Calculated properties

Q: What does PBEsol on rescaled r²SCAN geometries give for I trapped at a vacancy of Si in NiSi (Pnma) (I next to 6 Ni and 3 Si, including the vacancy's formation, I taken from I2 gas, removed Si referred to the pure element) (remark: not checked against measurements)?
A: The solution energy (without zero-point energy) is 3.77 eV and the solution energy (with zero-point energy from r2SCAN) is 3.79 eV.

Q: What does DFT (r2SCAN) give for the B_{i} defect in Pd2Si (dipalladium silicide) (P-62m, no. 189) (most stable site, B next to 2 Si and 3 Pd, B taken from α-rhombohedral B) (remark: not checked against measurements)?
A: The solution energy (without zero-point energy) is 1.00 eV.

Q: What does PBEsol on r²SCAN geometries give for the Pt_{Zr} defect in ZrSi2 (zirconium disilicide) (Cmcm, no. 63) (remark: not checked against measurements)?
A: The solution energy (against bulk Pt and bulk Zr) is 2.64 eV.

Q: What does r²SCAN+rVV10 on rescaled r²SCAN geometries give for P trapped at a vacancy of N in HfN (Fm-3m) (P next to 6 Hf, including the vacancy's formation, P taken from PH3 with release of H2, removed N referred to the pure element) (remark: not checked against measurements)?
A: The solution energy (without zero-point energy) is 3.72 eV and the solution energy (with zero-point energy from r2SCAN) is 3.57 eV.

Q: What does DFT (r2SCAN) give for a single Mn impurity atom in fluorosilicate glass (FSG) (SiOF) with 7% F (charge +1, Fermi level at mid-gap, mean over cells' lowest sites) (remark: not checked against measurements; the glass is a bond-switching model)?
A: The solution energy (against bulk Mn) is 1.90 eV and the solution energy (against a free Mn atom) is -1.33 eV.

Q: What does PBEsol on r²SCAN geometries give for the In_{C} defect in V2AlC (vanadium aluminium carbide) (P63/mmc, no. 194) (remark: not checked against measurements)?
A: The solution energy (against bulk In and diamond) is 8.96 eV.

Task: estimate the DFT (r2SCAN) result for the Sn_{i} defect in WC (tungsten monocarbide) (P-6m2, no. 187) (remark: not checked against measurements; it pushes an atom of C off its site).
Answer: solution energy (against bulk Sn) 14.06 eV

Q: What does r²SCAN+rVV10 on r²SCAN geometries give for an Rh atom dissolved interstitially in amorphous Si4O5N2 (charge -1, Fermi level at mid-gap, mean over cells' lowest sites) (remark: not checked against measurements; a learned potential made the glass)?
A: The solution energy (against bulk Rh) is 2.24 eV and the solution energy (against a free Rh atom) is -3.55 eV.

Task: estimate the RPBE on r²SCAN geometries result for the Mn_{Ta} defect in TaN (tantalum(III) nitride) (P-62m, no. 189) (the lowest of the inequivalent sites) (remark: not checked against measurements; may not be converged with the cell's size).
Answer: solution energy (against bulk Mn and bulk Ta) 1.65 eV

Task: estimate the DFT (r2SCAN) result for the Rh_{Zr} defect in ZrC (zirconium(IV) carbide) (Fm-3m, no. 225) (rich limits set by the pure elements or spontaneous vacancies, ignoring other compounds) (remark: not checked against measurements).
Answer: solution energy (Zr-rich, Rh from bulk Rh) 3.63 eV and solution energy (C-rich, Rh from bulk Rh) 2.49 eV

Task: estimate the optB86b-vdW on r²SCAN geometries result for the Ga_{N} defect in NbN (niobium(III) nitride) (P-6m2, no. 187) (rich limits set by the pure elements or spontaneous vacancies, ignoring other compounds) (remark: not checked against measurements).
Answer: solution energy (Nb-rich, Ga from bulk Ga) 5.04 eV and solution energy (N-rich, Ga from bulk Ga) 7.71 eV